HSE12 predicts that CHf$_{6}$N (P312, No. 149) (remark: doubtful: it includes the strain energy of another functional's geometry) has an E$_{mix}$ (ref. Hf$_{3}$N and Hf$_{3}$C, both P6322) of -2.424 meV/atom.